Simulation summary

formula	symmetry	system	functional	E_surf [J/m²]
tetragonal protactinium diphosphide	P4/nmm, tetragonal	(100) surface, terminated by half a plane of PaP₂, with PaP₂ beneath	DFT (r2SCAN)	1.41
monoclinic TiGaLaO₅	C2/c, monoclinic	(112̄) surface, O-terminated, with O and O beneath	DFT (r2SCAN)	0.99
BaRu2P2	I4/mmm	(001) surface, ending in half a plane of Ba over P	DFT (r2SCAN)	0.78
trigonal Zn₂LaSrSi₂	P3̄m1, trigonal	(101̄1) surface, terminated by half a plane of La, with Zn beneath	DFT (r2SCAN)	1.14
Ca6Ga2O	P21/c	(10-1) surface, ending in Ca over Ca and Ca	DFT (r2SCAN)	0.63
tetragonal GaFeY₂C	P4/mmm, tetragonal	(001) surface, terminated by half a plane of FeGa, with Y₂C beneath	DFT (r2SCAN)	1.71
SrMgSn	Pnma	(101) surface, ending in SrSn over Sr	DFT (r2SCAN)	0.67
monoclinic NbGa₄O₈	C2/m, monoclinic	(101̄) surface, O-terminated, with Ga, O and Ga beneath	DFT (r2SCAN)	0.85
orthorhombic WVO₄	Cmmm, orthorhombic	(110) surface, terminated by half a plane of V, with O beneath	DFT (r2SCAN)	1.64
monoclinic ZnGeAsP	Cc, monoclinic	(010) surface, ZnGeAsP-terminated, with ZnGeAsP beneath	DFT (r2SCAN)	0.78
orthorhombic Mg₄Se₃S	Pmn2₁, orthorhombic	(010) surface, Mg₂SeS-terminated, with Mg₂Se₂ beneath	r2SCAN+rVV10	0.64
cubic polonium	Pm3̄m, cubic	(100) surface, Po-terminated, with Po beneath	r2SCAN+rVV10	0.34
AgC5O3NH4S	C2	(101) surface, ending in O over H	r2SCAN+rVV10	0.23
hexagonal CrBa₃S₅	P6₃/mcm, hexagonal	(112̄0) surface, S-terminated, with 2 Ba beneath	DFT (r2SCAN)	0.58
monoclinic Ba₂GeSe₂S₂	P2₁/m, monoclinic	(101̄) surface, Ba-terminated, with S beneath	r2SCAN+rVV10	0.39
TbNiGa	Pnma	(101) surface, ending in Tb over TbNi	DFT (r2SCAN)	1.15